{"compound": "Ag3PTe2S2", "space_group": "Pc", "method": "SCAN+rVV10", "remark": "doubtful: it includes the strain energy of another functional's geometry", "energy relative to the composition-weighted average of Ag3PS4 and Ag3PTe4 in their Pmn21 forms [meV atom⁻¹]": 22.37}
{"compound": "KCaBr3", "space_group": "R-3", "method": "LDA", "remark": "doubtful: it includes the strain energy of another functional's geometry", "enthalpy of formation [eV atom⁻¹]": -2.19}